First-principles data

crystal & space group & case & theory & remark & total spin magnetic moment of the cell [Bohr magnetons] & max. atomic spin moment ms [Bohr magnetons] \\
\hline
scheelite-type LuVO4 & I41/a & Gd substituting for Lu, 1 in 4 & HLE17 & - & 7 & 6.664 \\
wurtz-stannite Cu2MgSiS4 & - & tantalum substituting for magnesium, 1 in 4 & r²SCAN & - & 1 & 0.548 \\
InAl3Te4 & P63mc & Si substituting for Al (site 2 of 3), 1 in 18 & MS1 & doubtful: the moment doesn't fit the electron count, so bands are partly filled on this k-mesh & 0.591 & 0.020 \\
tetragonal barium titanate & - & neutral vacancy on the titanium sublattice, 40-atom cell & GGA-PBEsol & - & 3.999 & 0.472 \\